Calculations on the neutral complex [WO(H3SiO4)(OH)2(H2O)2] in water (distorted octahedral, doublet, ligand bound by 1 O, protonated at O ×3; ligand, in any protonation state: silicate) with B3LYP-D4/C-PCM with no outer waters yield a maximum harmonic vibrational wavenumber of 3809 cm⁻¹. Calculations on the dication [Zr(C4H4O5)(H2O)5]²⁺ in water (distorted capped trigonal prismatic, singlet, ligand bound by 1 alcohol O and 1 carboxyl O, protonated at carboxyl O; ligand, in any protonation state: L-malate) with B3LYP-D4/C-PCM with no outer waters yield a maximum harmonic vibrational wavenumber of 3810 cm⁻¹.